Simulation summary

According to DFT (r2SCAN), the (112) tetragonal ZrH₂ surface has a vacuum work function of 3.37 eV.
According to r2SCAN+rVV10, rhombohedral Mg₃CdO₂F₆ (#148) has a heat of formation of -2.96 eV atom⁻¹.
At the DFT (LDA) level, Cu3Au-type SnPt₃ shows a calculated Eg of 0.00 eV.
At the r2SCAN+rVV10 level, monoclinic YCaSrKTe₄ (#10) shows a net magnetization of 0.00 μB/atom.
At the r2SCAN+U+rVV10 level, trigonal HfCrMnO₇ (#147) shows a shear modulus G of 44 GPa and a tensile modulus of 107 GPa.
At the DFT (r2SCAN) level, monoclinic Cu₄BiK₂O₈ (#13) shows a heat of formation of -1.00 eV atom⁻¹.
At the DFT (r2SCAN) level, GeSi3O8 (P3221) shows a volume per atom of 12.8 Å3/atom.
According to DFT (r2SCAN), Ca3Sn2O7 (Cmc21) has a net magnetization of 0.00 μB/atom.
According to DFT (r2SCAN), the (11-2) surface of Sr2Ca3Si2N6 (C2/m) has a surface energy γ of 1.01 J/m².
According to r2SCAN+rVV10, orthorhombic As₂S₉ (#20) has a hole effective mass in the lightest direction of 1.88 m₀, a mh* along the heaviest direction of 5.31 m₀, a magnitude of the exchange splitting of the valence band edge of 0.00 eV and an energy separation between the highest and second-highest valence bands at the VBM k-point of 0.01 eV.
At the DFT (PBEsol) level, the (01-18) rhombohedral Hf₂ScSrN₄ surface (#166) shows a surface energy γ of 1.20 J/m².
According to DFT (r2SCAN), hydrogen in an interstitial position in tetragonal InLa₂Ge₂ (#127) has a binding energy of an extra hydrogen atom to the host lattice of -0.04 eV, a V(host + one H atom) − V(host) of -1.0 Å3 and a ΔM_tot of the cell on adding one H atom of 0.00 μ_B.